First-principles data

[harmonic transition-state theory on optB88-vdW//rev-vdW-DF2] reaction MoH2Cp2* + O* → MoH2(Cp)* + cyclo[CH(O)CHCHCHCH]* on Mo(321) (remark: the same calculation in rev-vdW-DF2 missed its lab check on barriers; the path's real top is probably higher; only an estimate, as no saddle converged): log10 of the backward rate constant in s⁻¹ (300 °C, per site at unit coverages) = -3.2
[DD-r²SCAN] 3C-silicon carbide (space group F-43m), Rh dopant on a Si site, overall spin moment 0 μB when the defect charge is +1, 1 μB when it is 0 (remark: such values missed their lab check): vertical emission energy if radiative (electron capture at charge +1) = 0.47 eV, vertical photoionization energy (electron release from charge 0) = 1.08 eV, vertical emission energy if radiative (hole capture at charge 0) = 1.52 eV, vertical photoionization energy (hole release from charge +1) = 2.13 eV
[ωB97M-V//r²SCAN+rVV10] SnF4 (001) surface, reaction Sn* + 4 F* + 3 SiH4(g) → Sn vacancy + SnH3F(g) + 3 SiH3F(g) at a top Sn atom (originally bonded to 6 F), cell area 1.65 nm² (remark: r2SCAN+rVV10 missed its lab check on which materials etch): overall reaction energy per atom removed = 1.71 eV
[HSE06] interstitial O near the interface of SiO2 on Si3N4, 0.5 Å into the amorphous SiO2 from interface 2, bonded to 2 Si at charge +2, bonded to 2 Si at charge -2 (remark: one site in one model; includes a wider rearrangement of the stack; this method missed its lab check): transition level above valence band of amorphous Si3N4 (+1/0) = 1.20 eV, transition level below conduction band of amorphous Si3N4 (+1/0) = 3.25 eV, transition level above valence band of amorphous SiO2 (+1/0) = 3.53 eV, transition level below conduction band of amorphous SiO2 (+1/0) = 3.94 eV
[r2SCAN] cubic zirconium monocarbide (ZrC) (space group Fm-3m), Zn dopant on a C site (remark: not checked against measurements): solution energy (against bulk Zn and diamond) = 3.29 eV
[HISS] near-interfacial In DB backed by one O and two As in the Al2O3/InAs(001) heterostructure (In-terminated substrate), 0.7 Å into the InAs from interface 2, the lower cation-terminated (001) face of InAs against Al2O3, total charge 0, reaction: among the atoms of In• + HF, a step that breaks In-As and F-H and forms In-O, In-H and Al-F (remark: one path at one site in one model; a more direct path may be much lower; not checked against measurements): energy of the transition state relative to the neutral dangling bond alone and HF in the gas = 1.19 eV
[RPBE-D3//r²SCAN+rVV10] acetylacetone (enol) adsorbed on fluorinated rutile GeO2(110), with 5.6 terminal F and 5.6 bridging F per nm², adsorbed without dissociation, 0.93/nm² (remark: not checked against measurements; the gap nearly closes, so it's sensitive to the cell and method; depends on the slab's thickness): adsorption energy (negative if bound) = -0.55 eV
[ωB97M-V//r²SCAN+rVV10] non-crystalline HfOF2, reaction Hf(NMe2)2* + 2 F* → Hf vacancy + HfF2(NMe2)2(g) at a top Hf atom (originally bonded to 6 F), cell area 1.39 nm² (remark: not checked against measurements; one site of one small amorphous model): desorption energy of the etch product = 4.08 eV
[HSE06] HfO2 (space group Pca21), Sr on Hf's site next to Sr on Hf's site, in its lowest form at each charge (remark: the supercell may bias an open shell's anisotropy; not checked against measurements): slope of the formation energy with tensile biaxial strain in the (001) plane (charge 0) = -451 meV/%, slope of the formation energy with tensile strain under uniaxial stress along [100] (charge 0) = -97 meV/%
[G0W0@ωB97X-D3(BJ)//ωB97X-D3(BJ)] gaseous Sc(NH2)(OEt)2, name: amidodiethoxoscandium (remark: not checked against measurements): binding energy of occupied level 1 (counted from the highest, with levels of like energy grouped) = 9.0 eV, binding energy of occupied level 2 (counted from the highest, with levels of like energy grouped) = 10.1 eV, binding energy of occupied level 3 (counted from the highest, with levels of like energy grouped) = 10.3 eV, binding energy of occupied level 4 (counted from the highest, with levels of like energy grouped) = 12.1 eV, binding energy of occupied level 5 (counted from the highest, with levels of like energy grouped) = 13.1 eV, binding energy of occupied level 6 (counted from the highest, with levels of like energy grouped) = 13.5 eV
[PBEsol on rescaled r²SCAN geometries] added chlorine atom in amorphous TiN, in one cell, at the most stable site, with nearby atoms Ti 2.37, Ti 2.46, Ti 2.53, Ti 2.61, N 2.67, Ti 2.77 Å away, without zero-point energy (remark: not checked against measurements; the glass itself settled at a site, which makes this unsure; a most stable site has a host atom moved to another place, and a lower one may have been missed; a learned potential made the glass): solution energy at the most stable site (per atom, from Cl2 gas) = -1.60 eV
[r²SCAN+rVV10//rev-vdW-DF2] the reaction CH3CH2I* → C2H5* + I* on Ru(0001) precovered with 5.9 CH3 per nm², 1.02 nm² cell (remark: the same calculation in rev-vdW-DF2 missed its lab check on clean surfaces' barriers; any barrier to entering the layer is left out): energy of the transition state relative to the gas-phase reactant = -0.86 eV